At the Hartree-Fock+SOC level, LiRhF4 (space group Cmmm) (+2.4% axial strain in the [010] direction) shows a strain-induced change in total energy of 0.559 meV atom⁻¹ and a σ (uniaxial, tension positive) of 0.606 GPa.

At the vdW-DF-cx level, Ag3Tl2BiO6 (space group C2/m) (+1.6% (100) biaxial strain, out-of-plane dimension fixed) shows a strain-induced change in total energy of 6.182 meV atom⁻¹ and a mean in-plane stress σ_∥ (positive = tensile) of 3.482 GPa.

According to r2SCAN meta-GGA, Cs2TlCl3 (space group Immm) ((001) in-plane biaxial strain of +0.75%) has a strain-induced change in total energy of 0.338 meV atom⁻¹ and a mean in-plane stress σ_∥ (positive = tensile) of 0.182 GPa.

According to DFT (PBEsol), LiCu3 (space group Pm-3m) (+3.6% shear strain between [110] and [001]) has a strain-induced change in total energy of 3.035 meV atom⁻¹ and a shearing stress of 2.461 GPa.